| formula | space group | system | functional | remark | result |
|---|---|---|---|---|---|
| CaB2Se4 | #66 | on the lattice of CaB2S4 | rev-vdW-DF2 | - | computed E_gap 1.11 eV |
| cesium hafnium iodide (Cs2HfI6) | #225 | - | LDA | - | computed lowest direct band-gap energy E_dir 1.857 eV |
| Si5C3Ge2 | #119 | -0.8% biaxial strain in the (001) plane | PBEsol | doubtful | E(ε) − E(0) 0.759 meV/atom |
| In2Al3AsP4 | R3m | - | PET-OMAD-S (machine-learned potential) | - | c44 29.60 GPa; Poisson's ratio νH in the Hill approximation 0.294; Vickers hardness predicted by an empirical model 5.189 GPa; longitudinal sound velocity vl (polycrystalline) 5.635 km/s; transverse acoustic velocity vT in polycrystalline form 3.046 km/s; Debye characteristic temperature from elastic data 356.7 K |